When Mg8Mo16O31N in P1 is calculated with r2SCAN+U, the compression modulus is 158 GPa. When LiMgZnBeScSe₅ in Pm is calculated with DFT-r2SCAN, the compression modulus is 56 GPa. When CsMg₂Au₄ in P4/mmm is calculated with DFT-PBEsol, the compression modulus is 39 GPa. When AgCdAlTe₃ in Cm is calculated with r2SCAN+rVV10, the compression modulus is 47 GPa. When TiO₂ in C2/m is calculated with DFT-r2SCAN, the compression modulus is 188 GPa. Experimentally, TiO2 (phase not stated) has a bulk modulus of 214 GPa. We ran r2SCAN+rVV10 on Mn₄SnBi₃ in P6₃/mmc and found that its compression modulus is 57 GPa. We ran DFT-r2SCAN on Fe₂GaB₂ in Cmmm and found that its compression modulus is 227 GPa. We ran DFT-r2SCAN on CeOsSi in P4/nmm and found that its compression modulus is 84 GPa. When Heusler Rh₂MnSn is calculated with DFT-r2SCAN, the compression modulus is 187 GPa. When Sc3ZrN4 in Cmmm is calculated with DFT-r2SCAN, the compression modulus is 226 GPa. We ran r2SCAN+rVV10 on VMn₅Sn₁₀Sb₂ in F222 and found that its compression modulus is 59 GPa. When KSc₁₂Te₁₅ in P6̄2m is calculated with r2SCAN+rVV10, the compression modulus is 28 GPa. When AsSeF in P21/c is calculated with r2SCAN+rVV10, the compression modulus is 18 GPa. We ran r2SCAN+rVV10 on Li₆W₂Te₃Se₄ in C2 and found that its compression modulus is 33 GPa. We ran r2SCAN+U on K₂Ba(VO)₂(P₂O₇)₂ in Cm and found that its compression modulus is 52 GPa. When Zr₆Fe₉Al₂Si in P6₃/mcm is calculated with DFT-r2SCAN, the compression modulus is 134 GPa. When VReSi₄ in P6₄22 is calculated with DFT-r2SCAN, the compression modulus is 225 GPa. When Mg₂Nb₅Ir₅Zn₃Sb₂ in Imm2 is calculated with DFT-r2SCAN, the compression modulus is 177 GPa. When Y₂Zr₃Ta₂C₆ in R3̄m is calculated with DFT-r2SCAN, the compression modulus is 162 GPa. When potassium beta-ferrite (KFe₁₁O₁₇) is calculated with r2SCAN+U, the compression modulus is 128 GPa. We ran DFT-r2SCAN on Ni₂GaGe₃ in R3m and found that its compression modulus is 122 GPa. When BaCu₂O₄ in P4/mnc is calculated with DFT-r2SCAN, the compression modulus is 63 GPa. When Hf₂₆Ta₂Mo₄C₁₉N₁₃ in P4/mmm is calculated with DFT-r2SCAN, the compression modulus is 263 GPa. When Gd₇Cu₁₆ZnO₃₂ in P1 is calculated with r2SCAN+U, the compression modulus is 163 GPa.